Calculated properties

HSE06 on r2SCAN geometries gives an O atom (bonded to 2 In and 2 Zn; 2.85 Å from the defect) at an O vacancy holding one H (charge -1; as H on metal; the missing O was bonded to 3 In and 1 Zn; nearest metals In at 1.7 Å, In at 2.3 Å, In at 2.5 Å, In at 2.5 Å and Zn at 3.5 Å) in amorphous indium-zinc oxide (1:1 In:Zn) (remark: such values missed their lab check; a learned potential made the glass; it may ionize in a larger cell; metals trap two of the electrons, and in HSE06 such forms are almost never as stable as charge +1) an electric quadrupole coupling constant C_Q of the O-17 nucleus of -1.64 MHz.
PBEsol ΔSCF on HSE06 geometries gives a Ge atom (bonded to 4 Si at 2.41 to 2.66 Å; 2.4 Å from the defect's centre; 2.3 Å into the Si0.75Ge0.25 from the interface) at a Ge vacancy (charge 0; 0.5 Å into the Si0.75Ge0.25 from the interface) in a stack of film of SiO2 on (001) Si0.75Ge0.25 fully strained to Si (remark: atoms' shifts narrowly missed their lab check; one small model of the interface; the alloy is an ordered stand-in; atoms move off their sites) a Ge 2p BE shift (reference: mean line position inside defect-free Si0.75Ge0.25) of -0.03 eV, an initial-state term of the Ge 2p XPS chemical shift, measured from the mean peak position within the Si0.75Ge0.25 layer of the defect-free model of 0.02 eV and a screening contribution to the Ge 2p core-level shift, referenced to the average inside the Si0.75Ge0.25 without the defect of -0.05 eV.
r2SCAN+rVV10 predicts that a polar o-phase (Pca21) Hf0.5Zr0.5O2 (110) film with 8 layers of metal ions and vacuum on both sides (P ∥ c, alternating Hf/Zr planes, 3 HCl(ads)/37 Å² on each face) (remark: not checked against measurements) has a mean cation–OH bond distance for 3-fold coordinated OH at the surface of 2.25 Å, an average q_Bader of surface OH bound to 3 cations of -0.69 e, an average bond length of surface H2O bonded to 1 metal atom of 2.19 Å and a mean Bader charge of surface μ_1-H2O of -0.01 e.
harmonic transition-state theory on rev-vdW-DF2 predicts that the forward step Ni(CH3CH(CH3)NCHCHNC(CH3)CH3)* → Ni* + CH3CH(CH3)NCHCHNC(CH3)CH3* on the mixed Ni/Si-terminated NiSi(111) surface (remark: this method missed its lab check on barriers; the surface itself rearranges; the saddle has no imaginary mode on a rigid slab; the barrier may be far too high, as the path may not begin at the reactant's lowest pose) has a log10 of the reverse rate constant in s⁻¹ at 300 °C, per site at unit coverages of 3.7.
ωB97M-V//r2SCAN+rVV10 predicts that the reaction [C2H5S2]* + MoO2Cl2 → Cl* + [C2H5S2]MoO2Cl at a full inhibitor layer of 1,2-ethanedithiol (bound by ethanedithiol + OH* → C2H5S2* + H2O; 2.7 per nm²), less one molecule per cell, on a-Al2O3 with a surface OH coverage of 7.2 per nm² (surface cell area 1.11 nm²) (remark: not checked against measurements; one patch of a glass that a learned potential made; the slab has a lower form) has a saddle-point energy relative to the isolated reactants of -0.70 eV, a reaction barrier from the adsorbed state of 0.71 eV, an adsorbed-product state energy with respect to the isolated reactants of -1.34 eV and an E(separated products) − E(separated reactants) of -0.20 eV.
PBE0-D3(BJ)/SMD//B3LYP-D4 with no outer waters gives the aqueous equilibrium [Ga(H2O)6]³⁺ + CH4N2S ⇌ [Ga(CH4N2S)(H2O)5]³⁺ + H2O (ligand, in any protonation state: thiourea) (remark: the same calculation in ωB97M-V/SMD missed its lab check; the method's mean absolute error on like measurements is 8.8 log units) a log10 of the stability constant at 25 °C of 0.2.
ωB97X-D3(BJ) predicts that gaseous Ru(CNMe) (name: (methyl isocyanide)ruthenium) has a ruthenium–carbon distance (centre to ligand) of 1.837 Å.
PBEsol + harmonic transition-state theory on rescaled r2SCAN geometries and vibrations gives interstitial hydrogen diffusion in molybdenum monocarbide (MoC) (No. 187) (over-barrier hopping only, along [001], where transport is fastest, 1 bar H2 atmosphere, treated as an ideal dilute solution without compound formation) (remark: not checked against measurements; the barrier along one axis is at rougher settings; one hop wasn't confirmed by a DFT saddle, so a barrier may be higher) a log10 permeability in atoms/(m·s) at 100 °C of 8.6, a log10 permeability in atoms/(m·s) at 400 °C of 13.5 and a log10 permeability in atoms/(m·s) at 800 °C of 15.8.
r²SCAN predicts that carborundum (SiC) (No. 186) (polytype 4H, shear plane (10-11), shear direction [-12-10], other σij = 0) (remark: this method missed its lab check) has a theoretical strength in shear τth (first local maximum of the Cauchy stress) of 40.3 GPa and a normalized ideal shear strength τ_max/G of 0.195.
TASK gives an As dangling bond (backed by one As, one Ga and one In) with O in place of the As near the interface of Al2O3 on As-terminated In0.5Ga0.5As(001) (0.9 Å deep in In0.5Ga0.5As, interface 1, top As-terminated In0.5Ga0.5As(001)/Al2O3 interface) (remark: one site in one model; shallow levels aren't counted; includes a wider rearrangement of the stack) a charge state stable throughout the band gap of In0.5Ga0.5As of -2 e.
ωB97M-V//ωB97X-D3(BJ) gives the gas-phase dissociative electron attachment e⁻ + TaCl4(acac) → TaCl4⁻ + acac (acac: acetylacetonato) (remark: not checked against measurements; a ground state's spin is unsure) a thermochemical threshold Eth(0 K) of 2.32 eV.
binary-encounter-Bethe (BEB) theory on Hartree-Fock orbitals with an ωB97M-V threshold gives gaseous Ru(PhEt)(C4H6) (name: (butadiene)(ethylbenzene)ruthenium) (remark: not checked against measurements; Hartree-Fock's electronic state may differ from DFT's) a peak electron-impact total ionization cross section (TICS) of 33.6 Å² and a peak position of the electron-impact ionization cross section of 74 eV.
RPBE ΔSCF on r2SCAN+rVV10 geometries gives a surface Ru atom (bonded to H, 6 Al and 4 Ru; level with the adsorbate-free surface's top heavy atom) beside reacted SiH2 (split into SiH (on Ru) and H (on Ru)) on clean RuAl(110) (θ = 1.00 nm⁻²) (remark: its lab check passed, but had no case like this; its calibration, in a metal, may not carry over; other products may be lower) a BE(Ru 3d5/2) relative to the Fermi edge with single-line experimental calibration of 278.64 eV.
DD-PBE0 on HSE06 geometries gives N_Al in 2H-aluminium nitride (charge +3, spin 1/2, about Cs symmetry, nucleus: Al with 4 N at 1.88 to 1.91 Å, 3.37 Å from the atom with the most spin) (remark: the isotropic part lacks core polarization) an isotropic component of the aluminum-27 hyperfine interaction of 0.73 MHz and a ²⁷Al anisotropic hyperfine constant b (A∥ = a + 2b) of 0.60 MHz.
HSE06 on r2SCAN geometries predicts that the 3C polytype of SiC (F-43m) with aluminum substituting for 3.7% of the silicon at a dopant density of 1.8×10²¹ cm⁻³ (neutral dopants on a regular lattice, r2SCAN cell of the dopant-free crystal, SOC off) (remark: this method missed its lab check) has a hole Drude effective mass of 0.740 m0 and an intraband plasma frequency of 1.83 eV.
rev-vdW-DF2//r2SCAN+rVV10 predicts that the reaction Br* + H* → HBr(g) (recombinative desorption) at the two atoms of one dimer (Ge-Br and Ge-H) on otherwise Cl-covered Si(001)-2×1 (2.36 nm² cell) (remark: not checked against measurements) has an E(separated products) − E(initial state) of 1.98 eV, a reaction energy (to the adsorbed products, before desorption) of 1.30 eV and an energy of desorption of the volatile reaction product of 0.68 eV.